α-quartz SiO$_2$, substitutional Na impurity at the Si site, Na doping level: 16.7%
functional: r2SCAN+D3(BJ)-ATM
remark: doubtful: the cell's symmetry or starting geometry may have kept it from a lower structure
net magnetic moment of the simulation cell (spin only): 3 μB
highest spin moment of any atom: 0.638 μB

CrFe$_2$Pd$_8$ in C2/m, (001) surface plane, film 11.6 angstroms in thickness
functional: HISS
remark: not the ground state
total magnetic moment per atom: 1.1 μ_B/atom

La$_5$RuSe$_4$ in I4/m
functional: vdW-DF-cx
remark: doubtful: it includes the strain energy of another functional's geometry
E$_{form}$: -1.6 eV atom⁻¹

ordered Cd$_{0.6}$Hg$_{0.4}$S$_{0.6}$Se$_{0.4}$ in C2, (100) surface plane, film 14.1 angstroms in thickness
functional: PET-MAD-S 1.6 (machine-learned potential)
γ$_{surf}$: 0.5 J/m^2

TlF$_3$ in Pnma, (010) surface plane, film 3.5 angstroms in thickness
functional: r2SCAN
γ$_{surf}$: 0.3 J/m^2

MnSe in R$\bar{3}$m, substitutional Sb impurity at the Se site (site 1 of 2), 1 of 12 replaced
functional: r2SCAN-L
remark: not the ground state
electronic density of states near the Fermi level (within about 0.4 eV): 0.536 states/eV per atom
spin polarisation in the vicinity of the Fermi level: 3.47 %
net magnetic moment of the simulation cell (spin only): 51.07 μB
highest spin moment of any atom: 4.094 μB

Pt$_2$ZnGa$_2$ in P$\bar{3}$m1
functional: HISS
C$_{33}$: 289.2 GPa
C$_{44}$: 51.01 GPa
Poisson's ratio from the Hill-averaged bulk and shear moduli: 0.342

tetragonal NaBH$_4$ in P4$_2$/nmc, substitutional Zn impurity at the B site, 1 of 8 replaced
functional: PBEsol
net magnetic moment of the simulation cell (spin only): 1 μB
highest spin moment of any atom: 0.159 μB

chalcopyrite CdGeAs$_2$, substitutional Se impurity at the Ge site, Se doping level: 25%
functional: r2SCAN
computed ε(lowest unoccupied) − ε(highest occupied): 0.000 eV

FeAl in Pm-3m, Mo substituting for Al, 1 in 16
functional: PBEsol
electronic density of states near the Fermi level (within about 0.4 eV): 1.072 states/eV per atom
spin polarisation in the vicinity of the Fermi level: -48.77 %
highest spin moment of any atom: 0.825 μB

Ba$_2$Ag$_2$CoO$_2$Se$_2$ in I4/mmm, (100) surface plane, film 6.0 angstroms in thickness
functional: HSE06
remark: doubtful: it includes the strain energy of another functional's geometry
γ$_{surf}$: 0.7 J/m^2

Zr$_4$CN$_3$ in P$\bar{1}$, substitutional P impurity at the C site, 1 of 4 replaced
functional: r2SCAN+rVV10
remark: doubtful: it includes the strain energy of another functional's geometry
substitution energy E$_{sub}$: 1.4 eV